Calculated properties

The (010) surface of In₂AlSb₃ in Pmmn (11.7 Å film) was studied in r2SCAN meta-GGA (remark: doubtful: it includes the strain energy of another functional's geometry), where its surface formation energy equals 0.4 J m⁻².
The (112̄0) surface of SrCoNi₂ in R3̄m (8.0 Å film) was studied in MACE-MPA-0 (machine-learned potential), where its surface formation energy equals 1.3 J m⁻².
Within HSE06 hybrid DFT, the (110) surface of MgYAuCu in F4̄3m (7.1 Å film) (remark: doubtful: it includes the strain energy of another functional's geometry) is found to have a surface formation energy of 1.0 J m⁻².
Within PET-OMat-S (machine-learned potential), the (100) surface of TaW₄Mo₄ in I4/mmm (4.7 Å film) is found to have a surface formation energy of 3.5 J m⁻².
Within r2SCAN+rVV10, the (112̄0) surface of AlB2-type molybdenum diboride (4.5 Å film) (remark: doubtful: it includes the strain energy of another functional's geometry) is found to have a surface formation energy of 2.6 J m⁻².
The (100) surface of LaYBC₂ in I4mm (11.2 Å film) was studied in r2SCAN meta-GGA (remark: doubtful: the cells may differ in a second way, such as a distortion that only some of them made, so their differences needn't come from the stated change), where its surface formation energy equals 1.4 J m⁻².
Within GGA-PBEsol, the (100) surface of YTiGe in I4/mmm (6.0 Å film) is found to have a surface formation energy of 1.7 J m⁻².
The (001) surface of LaO in I-43m (11.1 Å film) was studied in HSEsol (remark: doubtful: it includes the strain energy of another functional's geometry), where its surface formation energy equals 0.6 J m⁻².